Within DFT (r2SCAN), a Si dopant on an Al site (Si_Al) (site 2 of 3) in ordered Ga0.5Al0.5N (space group P3m1) (substituted fraction x = 1/12) is found to have a substitution energy of 3.09 eV.
N3NbTa2(10-10) surface (space group P-62c) (13.5 Å thick layer) was studied in DFT (r2SCAN), where its density of states within about 0.2 eV of the Fermi level equals 0.313 states/eV per atom.
Within DFT-PBEsol, an As dopant on a Si site (As_Si) in Hf2SSe3Si4Zr2 (space group Cm) (substituted fraction x = 1/16) (remark: doubtful: it includes the strain energy of another functional's geometry) is found to have a substitution energy of 0.16 eV.
CsRbPtCl6 (space group F-43m) was studied in DFT-PBE, where its volume equals 31.3 Å³ per atom.